When K incorporated on the Si sublattice in 4H-silicon carbide (4H, Si(k) site, charge state +1, 2 unpaired electrons, free-carrier scattering neglected, defect concentration 1 × 10²⁰ cm⁻³, directionally averaged) is calculated with HSE06 (partly with r2SCAN force constants) + T-matrix and Boltzmann transport (remark: the same calculation in r2SCAN missed its lab check on dopants that give free carriers; leaves out scattering by the defect's spin or reorientation; from a small supercell, whose images affect the defect strongly), the phonon thermal conductivity at 300 K with the defect's mass mismatch but unchanged force constants is 413 W/m·K.
When interstitial Pt in wurtzite aluminum nitride (defect charge q = 0, n_def = 1 × 10^20 cm^-3, orientation-averaged) is calculated with r2SCAN + T-matrix and Boltzmann transport (remark: this method missed its lab check), the 300 K lattice thermal conductivity with phonon MFPs boundary-limited to 20 nm is 24.2 W/m·K, the 300 K lattice thermal conductivity with phonon MFPs boundary-limited to 100 nm is 43.0 W/m·K and the 300 K lattice thermal conductivity with phonon MFPs boundary-limited to 1000 nm is 57.3 W/m·K.
When Fe on Ga's site in β-Ga2O3 (C2/m) (octahedral Ga site, charge +1, 2 unpaired electrons, no free-carrier scattering, 1e20 defects/cm³, averaged over directions) is calculated with r2SCAN + T-matrix and Boltzmann transport (remark: this method missed its lab check on dopants that give free carriers; the defect's scattering is probably a little low; leaves out scattering by the defect's spin or reorientation; the change in the bonds probably reaches beyond the atoms calculated), the phonon thermal conductivity at 300 K with defect-induced force-constant changes but no mass difference is 17.8 W/m·K.
When Br incorporated on the O sublattice in ZnInGaO4 (indium gallium zinc oxide) (R3m) (ordered model, O site with 1 Ga and 3 Zn neighbors, q = +1, without phonon-carrier scattering, isotropic average) is calculated with r2SCAN + T-matrix and Boltzmann transport (remark: this method missed its lab check on dopants that give free carriers; the defect's scattering is probably a little low; the real, disordered material conducts heat much less well), the κL at 300 K with 1 × 10¹⁷ defects/cm³ is 24.0 W/m·K, the lattice component of the thermal conductivity at 300 K with 1 × 10¹⁸ defects per cm³ is 23.8 W/m·K, the phonon contribution to the thermal conductivity at 300 K with 1 × 10¹⁹ defects per cm³ is 22.8 W/m·K, the lattice thermal conductivity (LTC) with 1 × 10^20 defects/cm^3 at T = 300 K is 18.4 W/m·K and the phononic thermal conductivity at 300 K with 1 × 10²¹ defects per cubic centimetre is 11.3 W/m·K.